Simulation summary

At the HSE06 level, NaGaSeS [Cc, no. 9] shows a computed band gap of 3.3 eV.
According to r2SCAN, anti-ThCr2Si2-type Gd2BiO2 has a largest local spin moment inside an integration sphere of 6.85 Bohr magnetons.
At the r2SCAN level, zeta-Ti4N3 shows a resistivity–mean free path product along the worst axis of 15.2 ×10⁻¹⁶ Ω m².
According to r2SCAN+rVV10, Cs3Ge2Cl7 [I4/mmm, no. 139] has an in-plane (ab) electron effective mass of 0.21 m_e and a c-axis electron effective mass of 12 m_e.
According to r2SCAN, Ba2Mg4Sn3Bi [P-4m2, no. 115] has a R(450 nm) of 56 %, a R(550 nm) of 51 %, a R(633 nm) of 44 % and a R(650 nm) of 43 %.
According to r2SCAN+rVV10, Bi2SnS4 [C2/m] has a CBM effective mass of 0.29 m_e.
At the r2SCAN level, ZnCrN2 [I-42d, no. 122] shows a B/G of 2.46, a longitudinal wave velocity of 7.26 km/s, a v_t of 3.73 km/s, an average acoustic velocity of 4.18 km/s, a Debye temperature of 556 K and a minimum lattice thermal conductivity κ_min of 1.6 W/(m K).
According to r2SCAN shifted to the HSE06 gap, β-TeO3 has a direct-transition absorption onset at α = 1 × 10⁴ cm⁻¹ of 3.37 eV, a computed blueshift of the absorption onset from the bandgap of 0.43 eV, a direct-transition absorption onset at α = 10 × 10⁴ cm⁻¹ of 4.01 eV, a direct absorption coefficient at 589 nm of 0.00 per μm and a η_max of an ideal 0.5 μm thick solar cell (direct transitions only) of 2.1 %.